Simulation summary

With r2SCAN meta-GGA, we obtain for B on C's site next to interstitial F in 4H-SiC (space group P63mc) (4H polytype, charge 0, Cs symmetry, local vibrational mode: the highest of 2, shared by the defect's B and F) (remark: may lie within the host's longitudinal optical band) a harmonic wavenumber ν̃ of 1002 1/cm and a harmonic vibrational frequency with the defect's ¹¹B replaced by ¹⁰B of 1022 1/cm.
With PBEsol at r2SCAN's lattice, we obtain for the P_Hf defect in monoclinic HfO2 (charge -1, C1 symmetry, local vibrational mode: the only one) (remark: its lab check passed, but had no case like this; may lie within the host's longitudinal optical band) a harmonic wavenumber ν̃ of 807 1/cm.
With DFT (PBEsol), we obtain for the band of the bend of GeH bonded to three Si (2 modes per cell) at the reacting site before the step Cl* + H* → HCl(g) (at neighbouring atoms of two dimers in one row (Si-Cl and Ge-H)) on otherwise clean Si(001)-2×1 (2.4 nm² cell) a harmonic band position averaged over modes with intensities as weights of 525 1/cm.
Calculations on the Vac_Zr–P_Si center in zircon-type ZrSiO4 (charge -3, C2v symmetry, local vibrational mode: the highest of 2) with HSE06 at r2SCAN's lattice (remark: its lab check passed, but had no case like this) yield a harmonic wavenumber ν̃ of 1204 1/cm.
With r2SCAN+rVV10, we obtain for a gain peak (mostly the C-H stretch of CH3 bonded to N; the lower in wavenumber of 2 such) in the infrared difference spectrum (after less before, reacting groups only, field normal to the surface, 20 cm-1 line width) of the step N-H* + Hf(NMe2)4 → N-Hf(NMe2)3* + HNMe2 on AlN(10-10) passivated with one NH2 group on every outermost Al and one H atom on every outermost N (0.9 nm² per periodic cell) (remark: noisy force constants; the product may have lower forms) a band position (harmonic approximation) of 2954 1/cm.
Calculations on the band of the in-plane vibration of H bonded to three Co (the 4th highest in wavenumber of 4 such; 6 modes per cell) on Co(0001), with a full layer of H in fcc hollows (0.8 nm² per periodic cell) with rev-vdW-DF2 (remark: such values missed their lab check in r2SCAN+rVV10) yield a harmonic band position averaged over modes with intensities as weights of 909 1/cm.
With DFT (PBEsol), we obtain for the band of the Hf-Cl stretch of Cl bonded to Hf and Ru (2 modes per cell) at the reacting site after the step HfCl4 → HfCl3* + Cl* on adsorbate-free Ru(0001) (1.0 nm² per periodic cell) (remark: such values missed their lab check in r2SCAN+rVV10; the product may have lower forms) a harmonic band position averaged over modes with intensities as weights of 309 1/cm.
With ωB97X-D3(BJ), we obtain for gaseous CI2⁺ (doublet, cation of: diiodomethylene) a harmonic wavenumber of normal mode 1 of 3 in order of increasing frequency of 146 1/cm, a harmonic wavenumber of normal mode 2 of 3 in order of increasing frequency of 437 1/cm and a harmonic wavenumber of normal mode 3 of 3 in order of increasing frequency of 986 1/cm.
Calculations on the H_i–Mn_Ga center in hexagonal GaN (charge 0, C3v symmetry, local vibrational mode: the 3rd highest of 3, mostly of atoms other than the defect's H, in a phonon gap) with RPBE at r2SCAN's lattice (remark: its lab check passed, but had no case like this) yield a harmonic wavenumber ν̃ of 487 1/cm.
Calculations on the band of the Al-O stretch of OH bonded to two Al (3 modes per cell) at the reacting site after the step O-H* + Hf(MeCp)2Me(OMe) → O-Hf(MeCp)2(OMe)* + CH4 on α-Al2O3(0001) (hydroxylated, bridging OH: 15.3 nm⁻²) (1.4 nm² per periodic cell) with DFT (PBEsol) (remark: such values missed their lab check in r2SCAN+rVV10; the product may have lower forms) yield a harmonic band position averaged over modes with intensities as weights of 696 1/cm.
Calculations on the S_O–B_Si center in alpha-quartz SiO2 (space group #154) (charge +2, C1 symmetry, local vibrational mode: the 2nd highest of 2, mainly a stretch of O-B) with PBEsol at r2SCAN's lattice (remark: its lab check passed, but had no case like this; may lie within the host's longitudinal optical band) yield a harmonic wavenumber ν̃ of 1259 1/cm.
Calculations on gaseous InFI2 (name: fluorodiiodoindium) with ωB97X-D3(BJ) yield a harmonic wavenumber of normal mode 1 of 6 in order of increasing frequency of 49 1/cm, a harmonic wavenumber of normal mode 2 of 6 in order of increasing frequency of 96 1/cm, a harmonic wavenumber of normal mode 3 of 6 in order of increasing frequency of 113 1/cm, a harmonic wavenumber of normal mode 4 of 6 in order of increasing frequency of 195 1/cm, a harmonic wavenumber of normal mode 5 of 6 in order of increasing frequency of 270 1/cm and a harmonic wavenumber of normal mode 6 of 6 in order of increasing frequency of 605 1/cm.